Simulation summary

gaseous ScI2(OH)⁻, doublet, anion of: hydroxodiiodoscandium by ωB97X-D3(BJ) => distance from central Sc to ligand I 2.771 Å, distance between the scandium and oxygen atoms 1.908 Å, angle between two Sc–I bonds 122 deg, I–Sc–O valence angle 119 deg
gaseous ScI by PBE0-D3(BJ) (remark: a ground state's spin is unsure) => central-atom-to-ligand Sc-I distance 2.637 Å, IAO atomic charge at the Sc centre 0.42 e, Bader partial charge on the Sc centre 0.68 e
gaseous ScI2 by PBE0-D3(BJ) => central-atom-to-ligand Sc-I distance 2.669 Å, IAO atomic charge at the Sc centre 0.95 e, Bader partial charge on the Sc centre 1.41 e